Computed values

| Crystal | Case | Method | Remark | Result |
|---|---|---|---|---|
| In-Ga-Zn oxide (amorphous, 1:2:1 metal atomic ratio) | Ga atom (bonded to 4 O at 1.83 to 1.89 Å) (the higher in coupling of 2 such), quenched sample no. 4, free of defects | r²SCAN | such values missed their lab check; a learned potential made the glass | nuclear quadrupole coupling constant C_Q of ⁷¹Ga 24.4 MHz; electric field gradient asymmetry parameter 0.57 |
| amorphous InGaZnO4 of low density (5.24 g/cm³) | Ga atom (bonded to 4 O; to 5 O without the defect; 2.85 Å from the defect) at an O vacancy holding two H (charge +2; as one H on metal and a hydroxyl; the missing O was bonded to 2 In and 1 Ga; nearest metals Ga at 1.8 Å, In at 2.3 Å, In at 2.4 Å, Ga at 3.2 Å and In at 3.4 Å) | r²SCAN | such values missed their lab check; a learned potential made the glass | nuclear quadrupole coupling constant C_Q of ⁷¹Ga 27.3 MHz; electric field gradient asymmetry parameter 0.11 |
| amorphous In-Ga oxide (In:Ga = 1:5) | Ga atom (bonded to 6 O at 1.88 to 2.07 Å), defect-free, quenched sample 1 | r²SCAN | such values missed their lab check; a learned potential made the glass | nuclear quadrupole coupling constant C_Q of ⁷¹Ga -9.7 MHz; electric field gradient asymmetry parameter 0.53 |
| In-Ga-Zn oxide (amorphous, 1:3:6 metal atomic ratio) | Ga atom (neighbours O at 1.85, 1.91 and 1.91 Å; H at 1.60 Å; nearest metal Zn at 2.84 Å; 1.6 Å from the defect) at an O vacancy holding one H (charge +1; as H on metal; the missing O was bonded to 1 Ga and 3 Zn; nearest metals Ga at 1.7 Å, Zn at 2.1 Å, Zn at 2.4 Å, Zn at 2.8 Å and Zn at 3.3 Å) | LAK on r²SCAN geometries | such values missed their lab check; a learned potential made the glass | nuclear quadrupole coupling constant C_Q of ⁷¹Ga -11.2 MHz; electric field gradient asymmetry parameter 0.37 |
| amorphous In-Ga mixed oxide with a molar In-to-Ga ratio of 3:1 | Ga atom (bonded to 5 O at 1.92 to 2.04 Å), quenched sample no. 1, free of defects | HSE06 on r²SCAN geometries | such values missed their lab check; a learned potential made the glass | nuclear quadrupole coupling constant C_Q of ⁷¹Ga 16.3 MHz |
| In-Ga-Zn oxide (amorphous, 2:2:1 metal atomic ratio) | Ga atom (bonded to 5 O at 1.88 to 1.99 Å), quenched sample no. 5, free of defects | LAK on r²SCAN geometries | such values missed their lab check; a learned potential made the glass; the sign means little, as η is near 1 | nuclear quadrupole coupling constant C_Q of ⁷¹Ga -16.8 MHz |
| In-Ga-Zn oxide (amorphous, 1:3:2 metal atomic ratio) | Ga atom (bonded to 5 O; 3.39 Å from the defect) (the higher in coupling of 2 such) at interstitial H (charge +1; as a hydroxyl; nearest metals Ga at 2.5 Å, Zn at 2.7 Å, In at 2.8 Å, Ga at 3.4 Å and Ga at 3.4 Å) | HSE06 on r²SCAN geometries | such values missed their lab check; a learned potential made the glass | nuclear quadrupole coupling constant C_Q of ⁷¹Ga 16.4 MHz |
| In-Ga-Zn oxide (amorphous, 2:1:1 metal atomic ratio) | Ga atom (bonded to 4 O; 3.02 Å from the defect) at interstitial H (charge +1; as a hydroxyl; nearest metals Zn at 2.6 Å, In at 2.6 Å, In at 2.6 Å, Zn at 3.0 Å and Ga at 3.0 Å) | r²SCAN | such values missed their lab check; a learned potential made the glass | nuclear quadrupole coupling constant C_Q of ⁷¹Ga -19.7 MHz; electric field gradient asymmetry parameter 0.56 |